Simulation summary

harmonic transition-state theory on optB88-vdW//rev-vdW-DF2 predicts that the reaction H2* → 2 H* on Ru(10-15) precovered with 5.9 C2H5 per nm² (1.35 nm² cell) (remark: the same calculation in rev-vdW-DF2 missed its lab check on clean surfaces' barriers; the layer rearranges into a lower form than its reference; it may split as it lands; the barrier may be too high, as the path starts above the reactants' lowest state; counts from the reactant's rearranged layer; the top may be too high, as its layer is in a higher form than the reactant's; the search may have missed a lower arrangement of the layer) has a log10 of the forward rate constant in s⁻¹ (200 °C) of 7.5, a log10 of the forward rate constant in s⁻¹ (300 °C) of 8.5 and a log10 of the forward rate constant in s⁻¹ (400 °C) of 9.2. DD-r²SCAN gives the V_O–Sn_Hf complex in monoclinic hafnium(IV) oxide (oxygen site having 3 hafnium neighbours, mean distance 2.08 Å, excess of spin-up over spin-down worth 0 μB at charge +2 and 1 μB at charge +1, charge +2 relaxed to a metastable form) (remark: one charge is never the lowest (negative U); such values missed their lab check) an emission width at 0 K (electron capture at charge +2) of 0.54 eV. RPBE ΔSCF on r²SCAN+rVV10 geometries predicts that a surface Ru atom (bonded to 6 Al and 4 Ru, and to Cl and Al of the adsorbate; 0.1 Å above the adsorbate-free surface's top heavy atom; one of 2 alike) beside intact adsorbed AlMeCl2 on bare (110) face of RuAl (surface coverage 1.00 nm⁻²) (remark: its lab check passed, but had no case like this; its calibration, in a metal, may not carry over; at best metastable, as a reacted form is lower) has a core-level Ru 3d5/2 binding energy (from the Fermi level, calibrated to one measured line) of 278.83 eV. r²SCAN+rVV10//rev-vdW-DF2 gives the reaction SiBr4* → SiBr3* + Br* on Si-terminated NbSi2(10-12) (remark: the same calculation in rev-vdW-DF2 missed its lab check) an activation barrier from the adsorbed reactant of 0.37 eV and an energy of the transition state relative to the gas-phase reactant of -0.14 eV. HSE06 on r²SCAN geometries predicts that an O atom (bonded to 1 In and 3 Zn; 3.89 Å from the defect) at an O vacancy (charge 0; the missing O was bonded to 1 In and 3 Zn; nearest metals Zn at 1.7 Å, In at 1.9 Å, Zn at 1.9 Å, Zn at 2.2 Å and Zn at 3.0 Å) in In-Zn-O in the amorphous phase (In:Zn at. ratio 1:3) (remark: such values missed their lab check; a learned potential made the glass; it may ionize in a larger cell) has a quadrupole coupling C_Q of ¹⁷O of 2.73 MHz. transition-state theory on rev-vdW-DF2//r²SCAN+rVV10 predicts that the etch step (*Ge)SiCl3 + Cl(g) → *Ge• + SiCl4(g) (Cl• breaking the last Si-Ge back bond, from the Si side; once the site has reacted with 2 Cl2; Ge in place of three of the site's Si neighbours) on dimer-reconstructed Si(100)-(2×1) surface with each dimer atom capped by one Cl (cell area 1.18 nm²) (remark: r2SCAN+rVV10 missed its lab check on barriers; a lower path may exist; includes the strain of a crowded layer; semilocal DFT tends to lower or remove radicals' barriers) has a log10 of the rate constant of crossing the barrier in s⁻¹ (from the adsorbed state, 25 °C) of 6.5, a log10 of the rate constant of crossing the barrier in s⁻¹ (from the adsorbed state, 250 °C) of 9.2 and a log10 of the rate constant of crossing the barrier in s⁻¹ (from the adsorbed state, 600 °C) of 10.6. DFT (LDA) gives TiO2 anatase (epitaxial (112) film at -1% misfit strain, C2/c symmetry, axes referred to the undistorted anatase cell, a ≤ b) (remark: not checked against measurements) a lattice constant a of 3.738 Å, a lattice constant b of 3.738 Å, a lattice constant c of 9.412 Å, a volume per formula unit of 32.86 Å³ and a largest deviation of a cell angle from 90° of 1.0 degrees. binary-encounter-Bethe (BEB) theory on Hartree-Fock orbitals with an ωB97M-V threshold predicts that gaseous As(CF3) (name: (trifluoromethyl)arsenic) (remark: not checked against measurements) has an electron-impact ionization rate coefficient (Maxwellian electrons, kT = 2 eV) of 2e-16 m³/s, an electron-impact ionization rate coefficient (Maxwellian electrons, kT = 3 eV) of 1.5e-15 m³/s, an electron-impact ionization rate coefficient (Maxwellian electrons, kT = 5 eV) of 8.8e-15 m³/s and an electron-impact ionization rate coefficient (Maxwellian electrons, kT = 10 eV) of 4.5e-14 m³/s. DFT (r2SCAN) gives Si-for-Cu substitution at the (211) twin boundary in θ-CuAl2 (solute on the Cu site 3.1 Å away from the interface plane, boundary area of 0.74 nm² per solute atom) (remark: not checked against measurements) a segregation energy from a substitutional site in bulk CuAl2 (negative if bound) of 0.38 eV. harmonic transition-state theory on RPBE//rev-vdW-DF2 gives the reaction CCCC* → CCC* + C* on Ir(211) a log10 of the forward rate constant in s⁻¹ (200 °C) of 0.5, a log10 of the forward rate constant in s⁻¹ (300 °C) of 2.7, a log10 of the forward rate constant in s⁻¹ (400 °C) of 4.2 and a log10 of the backward rate constant in s⁻¹ (300 °C, per site at unit coverages) of 0.2. r²SCAN + transition-state theory with a kT/h prefactor gives an N DB with two Si back bonds near the Si2N2O/(001) Si interface (4.7 Å into the amorphous Si2N2O from interface 2, total charge 0, reaction: N-H + H′2 → N-H′ + HH′) (remark: one path at one site in one model; not checked against measurements) a log10 of the zero-point-corrected forward rate per second (at 125 °C) of -20.5, a log10 of the zero-point-corrected forward rate per second (at 400 °C) of -6.6, a log10 of the zero-point-corrected reverse rate per second (at 125 °C) of -20.5 and a log10 of the zero-point-corrected reverse rate per second (at 400 °C) of -6.6. LDA on r²SCAN+rVV10 geometries predicts that a free-standing ZrO2 slab (parent phase: tetragonal P42/nmc, orientation: (112), cation layers: 8) (indexed in a 3.6 × 3.6 × 5.2 Å basis, double-sided HF adsorption, 3 per side per 37 Å² cell) (remark: not checked against measurements; it may have no barrier to the lower form; only metastable) has a surface energy (mean of both faces, relative to the crystal and free HF at 0 K) of -1.13 J/m2, an energy relative to the bulk monoclinic (P21/c) phase and free HF at 0 K of -271.8 meV per cation and an energy change from the bare film (per HF taken up, negative if favorable) of -2.254 eV. harmonic transition-state theory on RPBE//rev-vdW-DF2 predicts that the reaction Rh(CH2CHCHCH2)(Cp)* → Rh(cyclo[CCHCHCHCH])(CH2CHCHCH2)* + H* on Rh(211) has a log10 of the forward rate constant in s⁻¹ (200 °C) of 7.6, a log10 of the forward rate constant in s⁻¹ (300 °C) of 8.5, a log10 of the forward rate constant in s⁻¹ (400 °C) of 9.2, a log10 of the backward rate constant in s⁻¹ (300 °C, per site at unit coverages) of -1.1 and a log10 of the reaction probability per collision from the gas (300 °C) of 0.0. harmonic transition-state theory on r²SCAN+rVV10//rev-vdW-DF2 predicts that the reaction chd* → cyclo[CH2CHCHCHCHCH]* + H* on Si-terminated tetragonal WSi2(112) (chd: 1,3-cyclohexadiene) (remark: the same calculation in rev-vdW-DF2 missed its lab check on barriers) has a log10 of the forward rate constant in s⁻¹ (200 °C) of -0.3, a log10 of the forward rate constant in s⁻¹ (300 °C) of 2.3, a log10 of the forward rate constant in s⁻¹ (400 °C) of 4.1, a log10 of the backward rate constant in s⁻¹ (300 °C, per site at unit coverages) of 1.7 and a log10 of the reaction probability per collision from the gas (300 °C) of 0.0. optB88-vdW//rev-vdW-DF2 predicts that AlH2I(a) → AlHI(a) + H(a) on IrAl(110)-Al/Ir (remark: the same calculation in rev-vdW-DF2 missed its lab check) has an energy of the transition state relative to the gas-phase reactant of -3.37 eV. DFT (r2SCAN) predicts that an O atom (bonded to 3 In; 3.34 Å from the defect) at interstitial H (charge -1; as a hydroxyl; nearest metals In at 2.6 Å, Zn at 2.7 Å, In at 2.7 Å, In at 2.7 Å and Zn at 2.8 Å) in In-Zn-O in the amorphous phase (In:Zn at. ratio 2:1) (remark: such values missed their lab check; a learned potential made the glass; it may ionize in a larger cell; metals trap two of the electrons, and in HSE06 such forms are almost never as stable as charge +1) has a quadrupole coupling C_Q of ¹⁷O of 5.08 MHz and a field-gradient asymmetry η of 0.65. DD-PBE0 predicts that one N atom replacing one O atom in a-InGaZnO4 cooled at a rate of 3 K ps⁻¹ (nearest neighbors of the original O atom: Ga (1.85 Å), Zn (1.97 Å), Zn (2.14 Å), In (2.21 Å)) (remark: a learned potential made the glass; not checked against measurements, and a related check on crystals missed; a single hole may be bound too weakly; one site in one model; includes a lasting rearrangement of the glass) has an effective correlation energy U of 0.21 eV. r²SCAN+rVV10 predicts that the reaction HfCp2Me2 → Hf(C5H5)2Me* + Me* (HfCp2Me2 = bis(cyclopentadienyl)dimethylhafnium) at a full inhibitor layer of acetic acid (bound by AcOH → C2H3O2* + ½ H2; 7.4 per nm²) on bare (110) face of tungsten (supercell area of 1.48 nm²) (remark: not checked against measurements; from a constrained structure, not a true saddle) has a transition-state energy (relative to the separated reactants) of 6.95 eV, an activation barrier (from the adsorbed state) of 7.45 eV and a shift of the transition-state energy by the inhibitor (inhibited less uninhibited surface, each at its best site) of 9.35 eV. r²SCAN+rVV10 on r²SCAN geometries predicts that an additional Bi atom in F-doped silica glass (SiOF) with 7% F (total charge -1, EF halfway between the band edges, sample mean over cells with the metal at each cell's lowest-energy site) (remark: not checked against measurements; the glass is a bond-switching model) has a solution energy (against bulk Bi) of 4.85 eV and a solution energy (against a free Bi atom) of 2.31 eV. rev-vdW-DF2 predicts that bilayer SnS2 (antiparallel, AbC AcB stacking) (stacking sequence read from the bottom up, capital letters denote anions) (remark: not checked against measurements) has a valence band maximum relative to the vacuum above of -6.890 eV and a conduction band minimum relative to the vacuum above of -5.544 eV. PBE0-D3(BJ)//ωB97X-D3(BJ) predicts that the product complex of the gas-phase protolysis Rh(CH2CHCHCH2)Cp + N2H4 → Rh(CH2CHCHCH2)(NH2NH) + CpH (singlet state) (remark: not checked against measurements) has an enthalpy at 298 K relative to the separated reactants of 87.0 kJ/mol. r²SCAN+rVV10 predicts that benzene adsorbed on bare α-Al2O3(0001) (adsorbed as the whole molecule, 0.73 per square nanometre) has a shortest bond from adsorbate C to surface Al of 2.28 Å and a largest change in C-C bond length on adsorption of 0.014 Å. DFT (r2SCAN) gives antipolar orthorhombic Pbca HfO2 with a beryllium cation fraction of 6.25% and a compensating oxygen-vacancy concentration of 3.12% of O sites (fully relaxed, single Hf30Be2O62 SQS) (remark: not checked against measurements) a shortest edge of the pseudocubic cell of 5.024 Å, a middle edge of the pseudocubic cell of 5.079 Å and a longest edge of the pseudocubic cell of 5.199 Å. ωB97M-V//ωB97X-D3(BJ) predicts that the gas-phase reaction TiCl3I⁻ → TiCl3⁻ + I (remark: not checked against measurements; unsure, as CCSD(T) disagrees) has a dissociation energy at 0 K of 3.09 eV. DFT (r2SCAN) gives B6Nb5 in Cmmm (r2SCAN-optimized geometry with lattice parameters a < c < b) a ballistic conductance per area (across the (111) plane) of 0.584 ×10¹⁵ S/m². scalar-relativistic PBE0 predicts that a single gas-phase pair of neutral He and Xe atoms (state: lowest found, energy reference: free atoms) (remark: the same calculation in r2SCAN missed its lab check on noble gases' repulsion below 80 eV) has an interaction energy (2.4 Å apart) of 0.416 eV, an interaction energy (2.6 Å apart) of 0.204 eV, an interaction energy (2.8 Å apart) of 0.096 eV, an interaction energy (3 Å apart) of 0.043 eV and an interaction energy (3.25 Å apart) of 0.013 eV. transition-state theory on rev-vdW-DF2//r²SCAN+rVV10 (no better than guessing on published processes) predicts that the initial uptake of Mo(CO)6 after the inhibitor butyl(dimethylamino)dimethylsilane (100 Pa; a layer with a one-molecule gap in each cell wherever it stays) on clean Mo(110) surface versus an a-SiO2 surface with 4.1 OH groups per nm² (precursor supplied at 10 Pa) (remark: this method missed its lab check on sticking probabilities; first steps on ideal surfaces, not a film's selectivity; one patch of a glass that a learned potential made; the slab has a lower form; this approach missed its lab check on selectivity; uptake on Mo(110) may be too high; uptake on SiO2 is rough) has a log10 of the uptake rate on Mo(110) over that on SiO2 (150 °C) of 16.4, a log10 of the uptake rate on Mo(110) over that on SiO2 (250 °C) of 14.0 and a log10 of the uptake rate on Mo(110) over that on SiO2 (350 °C) of 12.4. LAK on r²SCAN geometries predicts that an O vacancy holding one H (charge 0; as H on metal; the missing O was bonded to 1 Ga and 3 Zn; nearest metals Ga at 1.7 Å, Zn at 2.2 Å, Zn at 2.3 Å, Zn at 2.7 Å and Zn at 3.3 Å) in Ga-Zn-O in the amorphous phase (Ga:Zn at. ratio 1:5) (remark: not checked against measurements; a learned potential made the glass; it may ionize in a larger cell; this form is never the stable one in HSE06) has a standard deviation of the whole ESR pattern from In, Ga and H hyperfine splittings of 71.7 mT, a standard deviation of the whole ESR pattern from In, Ga and H hyperfine splittings (without the nucleus that adds most) of 2.0 mT and a participation ratio of the spin (as a share of a cell of about 150 atoms) of 0.046. r²SCAN+rVV10 predicts that polar orthorhombic (Pca21) Hf0.5Zr0.5O2 with Dy on 18.8% of the cation sites and compensating vacancies on 4.69% of the O sites (fully relaxed, single Hf13Zr13Dy6O61 SQS) (remark: the polar phase is strongly distorted; a more distorted form of the stress-free polar phase is lower) has a mean static permittivity (at fixed strain) of 26.6, a static permittivity along the long axis a (at fixed strain) of 22.1, a static permittivity along b (at fixed strain) of 24.7 and a static permittivity along the polar axis c (at fixed strain) of 33.0. PBE0-D3(BJ)//ωB97X-D3(BJ) predicts that the gas-phase dissociation PH2(NEt2) → PH2 + NEt2 (remark: not checked against measurements) has a bond dissociation energy at 0 K of 2.61 eV. LC-ωPBE-D3(BJ)/SMD//B3LYP-D4 predicts that the aqueous cleavage of the Ge-O bond of Ge(GeH3)3-OH (a cluster model of germanium) by H3PO4 (3 further explicit waters, etchant at 1 mol/L, an alternative to the lowest path found, direct path with no adduct) (remark: this method missed its lab check; rough, as a constrained structure stands in for a saddle) has a Gibbs energy barrier at 25 °C (largest rise from the reactants or any minimum reached first) of 59.3 kJ/mol. rev-vdW-DF2 gives the sublimation In2(C6H9F3NO)2(Me)4(s) → In2(C6H9F3NO)2(Me)4(g) (C6H9F3NO has SMILES CC(C)(C)N=C([O-])C(F)(F)F) (disordered molecular solid treated as ordered, P21/c symmetry, primitive cell of 2 formula units, packing assumed from the corresponding aluminum compound) (remark: this method missed its lab check on differences between like compounds; this functional's sublimation energies depend on the pseudopotentials) a static sublimation energy (no vibrations) of 126.2 kJ/mol, a sublimation enthalpy at 298 K (estimated as the static energy minus 2RT) of 121.3 kJ/mol, an energy to separate the crystal into unrelaxed molecules of 133.1 kJ/mol and an energy change of a free molecule on relaxing from its shape in the crystal of -6.9 kJ/mol.